According to HSE06 ΔSCF on r2SCAN+rVV10 geometries, a surface Ga atom (bonded to 4 O, and to Cl of the adsorbate; 0.3 Å below the adsorbate-free surface's top heavy atom) beside reacted HfCl4 (split into Cl3Hf (on Ga and O) and Cl (on Ga)) on β-Ga₂O₃ (010) surface without adsorbates (at a coverage of 0.73/nm²) (remark: its lab check passed, but had no case like this; the surface is metastable, as it has a lower form; other products may be lower) has a Ga 2p3/2 BE shift from the substrate signal of 0.14 eV.
At the HSE06 ΔSCF on r2SCAN+rVV10 geometries level, a surface Ga atom (bonded to H and 3 N; 0.2 Å above the adsorbate-free surface's top heavy atom) beside reacted SiH4 (split into SiH3 (on N) and H (on Ga)) on clean GaN(101̄0) surface (at a coverage of 1.01/nm²) (remark: its lab check passed, but had no case like this; other products may be lower) shows a Ga 2p3/2 BE shift from the substrate signal of 0.45 eV.